Si(100)-(2×1) with Br-saturated dimers (1 Br on each dimer Si), recoil ejection of SiBr from the surface, kick along the outward normal to the group SiBr as a whole, which has 3 Si-Si bonds to the surface and whose Si lies 2.10 Å below the highest atom, 1.18 nm² cell at 0 K, one trajectory after a recoil of 17.36 eV by r2SCAN molecular dynamics → maximum restoring force on SiBr 4.72 eV/Å, Δz(SiBr) at peak force 1.28 Å, emission angle θ with respect to the surface normal as the SiBr comes clear 4 °, lateral center-of-mass kinetic energy of SiBr upon detachment from the surface 0.05 eV, internal (rotational + vibrational) kinetic energy of the ejected SiBr as it comes clear 0.53 eV, kinetic energy of the substrate when the SiBr group clears the surface 0.62 eV
monolayer H-terminated Ge(110) (one H per top Ge atom) after adsorbing 0.7 HF molecules per nm², 1.36 nm² cell by r2SCAN+rVV10 (remark: a rebuilt layer, which a real surface needn't reach) → Q_Bader (mean) of added H bound to 1 Ge -0.35 e, mean bonded H-Ge interatomic distance, added H attached to 1 Ge 1.547 Å
the aqueous oxidation of the Ge-Si bond of GeH(SiH3)2-SiH3 (a cluster model of SiGe) by H2O2 with F⁻, 3 further explicit waters, etchant at 1 mol/L, its parts already together, an alternative to the lowest path found, multistep oxidation by PBE0-D3(BJ)/SMD//B3LYP-D4 (remark: this method missed its lab check; rough, as a constrained structure stands in for a saddle; ωB97M-V's barriers for Ge and SiGe are far above those from measured etch rates) → overall free-energy barrier ΔG‡ (25 °C, largest climb from the reactants or any earlier minimum) 89.8 kJ/mol
the reaction Me-amd* + O* → CH3NC(CH3)NCH2* + OH* on Cu(111), Me-amd: N,N'-dimethylacetamidinate by r2SCAN+rVV10//rev-vdW-DF2 (remark: not checked against measurements) → reaction energy relative to isolated adsorbed species, without coadsorbate interactions -0.04 eV
rhombohedral LiNbO3 (No. 161), cleavage along the (10-11) plane, LiNbO3-type structure, a corrugated cut whose sides interlock by 0.60 Å, with O outermost on both sides by r²SCAN (remark: this cut was chosen for its relaxed work, and a flat one may break fewer bonds) → cohesive stress at a rigid separation of 1.05 Å 23.7 GPa, cohesive stress at a rigid separation of 1.4 Å 18.4 GPa, cohesive stress at a rigid separation of 1.9 Å 11.3 GPa, cohesive stress at a rigid separation of 2.6 Å 4.89 GPa, cohesive stress at a rigid separation of 3.6 Å 1.33 GPa
surface reaction CH2C(O)O* + O* ⟶ CHC(O)O* + OH* on the Pt(111) slab by r2SCAN+rVV10//rev-vdW-DF2 (remark: not checked against measurements) → reaction energy relative to isolated adsorbed species, without coadsorbate interactions 0.16 eV
a-C:H with 36 at.% H (modeled as C96H54), reaction C-C + HBr → C-Br + H-C of one molecule with one C-C bond, at one 1.58 Å bond picked for a low transition state, with the attacked C bonded to 4 C, and the leaving C to 1 H and 2 C at angles of 110° and 125° to the bond by r2SCAN+rVV10 (remark: barely checked against measurements; the glass is a bond-switching model; probably about 0.2 eV too low, to judge by coupled cluster on molecules; the molecule is no longer intact at the start; a higher saddle may lie on the way) → transition-state energy above the molecule's lowest state beside the bond 1.83 eV
clean amorphous Al2O3 surface, one impact of a neutral 25 eV H atom, incident along the normal, aimed at a point 0.1 Å from the highest Al atom, on a line that passes 0.10 Å from Al 0.5 Å below the top and 1.69 Å from O at the top, slab at 0 K, depths below the host's highest atom, negative above it by r2SCAN molecular dynamics (remark: one trajectory, not a mean; a learned potential made the glass) → projectile nearest-neighbour distance after 0.1 fs 3.15 Å, projectile nearest-neighbour distance after 1 fs 2.52 Å, projectile nearest-neighbour distance after 1.9 fs 1.89 Å, projectile nearest-neighbour distance after 2.9 fs 1.27 Å, projectile nearest-neighbour distance after 4.1 fs 0.69 Å, projectile nearest-neighbour distance after 4.5 fs 0.74 Å
Zn_Si near the a-SiO2/a-InGaZnO4 interface, 0.8 Å into the amorphous SiO2 from interface 2, at a site bonded to 4 O by HISS (remark: one site in one model; includes a wider rearrangement of the stack; involves a charge at which the stack's own anions bond to each other; not converged with the cell's size; the same calculation in HSE06 missed its lab check) → (0/-2) charge transition level above the a-InGaZnO4 VBM 2.34 eV
MoSi2 (I4/mmm), Ga on Si's site by PBEsol on r2SCAN geometries (remark: not checked against measurements; may not be converged with the cell's size) → defect formation energy of dissolved Ga, chemical potentials fixed by bulk Ga and bulk Si 0.61 eV
gallium zinc oxide (amorphous, 1 Ga per 1 Zn), O atom (neighbours Ga at 1.88 Å (which has 5 O), Zn at 1.96 Å (5 O), Zn at 2.00 Å (4 O), Zn at 2.13 Å (5 O)), defect-free, quenched sample 3, 1 eV broadening, energy scale calibrated to ZnO's measured peak by r2SCAN with half a core hole (remark: not checked against measurements; a learned potential made the glass) → oxygen K-edge photoabsorption cross section at peak 1 of 2 1.16 Mb, cross section at the 2nd of 2 maxima in the O K-edge NEXAFS 1.03 Mb
AlN, pair made of S on the N site and Si on the Al site, charge 0, C1 but nearly Cs symmetry by r²SCAN → mean Si–N distance (defect Si to 3 N neighbours) 1.817 Å, net μ_spin 0 Bohr magnetons
monoclinic ZrO2, Li on the Zr site, charge -1, atom: Li with 5 O at 1.96 to 2.32 Å, part of the defect by PBEsol ΔSCF on r2SCAN geometries (remark: such values missed their lab check, which had only other elements) → Li 1s core-level shift with respect to Li_Zr in the -3 charge state 0.35 eV
one adsorbed aluminum atom at a step with a triangular microfacet (B type) on the (111) surface of rhodium by transition-state theory on RPBE with PBEsol's prefactor (remark: the same calculation in r2SCAN+rVV10 missed its lab check on barriers) → hopping rate per path for step descent at 25 °C 6400 s⁻¹, hopping rate per path for step descent at 100 °C 380000 s⁻¹, hopping rate per path for step descent at 250 °C 3.9e+07 s⁻¹, hopping rate per path for step descent at 400 °C 5.2e+08 s⁻¹
isolated slab with 6 metal-atom layers built from bulk P42/nmc Hf0.5Zr0.5O2 in the (101) orientation, indexed on a 3.6 × 3.6 × 5.2 Å cell, Hf and Zr in alternate planes, bare, doped with 1 N for O and 1 F for O per 45 Å² cell, dopants in the second cation layer by PBEsol on r2SCAN+rVV10 geometries (remark: the same calculation in r2SCAN+rVV10 missed its lab check; the doped film is only metastable; the doped film is only metastable with the dopants in the middle) → dopant segregation energy ΔE_seg from the middle of the film (negative when favoured) -0.326 eV per N
encounter complex of the gas-phase protolysis MoO2F2 + CH3CH(CH3)OH → MoO2(CH3CH(CH3)O)F + HF, singlet by r2SCAN-D4//ωB97X-D3(BJ) (remark: not checked against measurements) → H(298 K) − ΣH(free reactants, 298 K) -67.7 kJ/mol
the aqueous conversion of [Sn(C6H4O2)(OH)]⁻ (distorted trigonal pyramidal, singlet, ligand bound by 2 phenolic O) to [Sn(C6H5O2)(OH)2]⁻ (trigonal pyramidal, singlet, ligand bound by 1 phenolic O, protonated at phenolic O), balanced by liquid water; ligand, in any protonation state: catecholate by LC-ωPBE-D3(BJ)/SMD//B3LYP-D4 with no outer waters (remark: not checked against measurements) → change in standard Gibbs free energy at 25 °C 31.2 kJ/mol
gallium zinc oxide (amorphous, 1 Ga per 5 Zn), Zn atom (bonded to 4 O; 2.30 Å from the defect) at interstitial H (charge +1; as a hydroxyl; nearest metals Zn at 2.3 Å, Zn at 2.3 Å, Zn at 2.5 Å, Zn at 2.6 Å and Zn at 2.6 Å) by LAK on r2SCAN geometries (remark: such values missed their lab check; a learned potential made the glass) → QCC C_Q for Zn-67 28.2 MHz
surface reaction Al(CH3)Cl2* → Al(CH3)Cl* + Cl* on aluminum-terminated D023-ZrAl3(110) by optB88-vdW//rev-vdW-DF2 (remark: this method puts whole depositions too far uphill) → reaction energy relative to isolated adsorbed species, without coadsorbate interactions 0.04 eV
luzonite Ga3AlAs4 (No. 215), B interstitial defect, an ordered alloy by r²SCAN → Bader charge on B for defect charge state q = +1 -0.10 e, Bader charge on B for defect charge state q = 0 -0.28 e, Bader charge on B for defect charge state q = -1 -0.35 e
interstitial O near SiO2-covered polar faces of Al0.25Ga0.75N, 2.4 Å into the Al0.25Ga0.75N from interface 2, the N face, (000-1), of Al0.25Ga0.75N against SiO2, bonded to 2 Al + 2 Ga at charge +2, bonded to 2 Al + 1 Ga at charge -2 by TASK (remark: one site in one model; includes a wider rearrangement of the stack; the defect moves or rebonds away from this site; the same calculation in HSE06 missed its lab check) → E(+2/0) − EV, with EV of Al0.25Ga0.75N 1.23 eV
AlSb, Sr on the Al site by HSE06 (remark: not checked against measurements) → zero-phonon energy for electron capture at a centre of charge 0 1.19 eV, structural relaxation energy after a defect of charge 0 captures an electron 0.40 eV, average vibrational quantum for electron capture by a centre of charge 0 18 meV, classical barrier for nonradiative electron capture in the 0 charge state 0.40 eV, free-to-bound emission peak (radiative electron capture, initial q = 0) 0.79 eV, photoluminescence linewidth at 300 K for recombination of a conduction-band electron with the defect in charge state 0 0.35 eV
polar orthorhombic (Pca21) Hf0.5Zr0.5O2, (101) film at +1% biaxial strain, one quasi-random Hf16Zr16O64 cell, uniform polarization reversal with oxygen crossing the cation planes, through Pbcm by HSE06 on r2SCAN+rVV10 geometries → calculated band gap (at the transition state) 5.63 eV
TiSi2 (Cmcm), free-standing 0.8 nm thick (110) film, 14 atomic layers, both faces Si-terminated and cut 0.40 Å above the next Si layer, 300 K, current along [001] by PBEsol on rescaled r2SCAN geometries (remark: not checked against measurements) → ballistic conductance per unit width 4.74 G₀/nm, ballistic Landauer conductance per cross-sectional area G/A 0.464 ×10¹⁵ S/m², (G_bal/A)/(G_bal/A)_bulk 1.21, bulk-normalized conductivity (CRTA, same τ as bulk) 0.717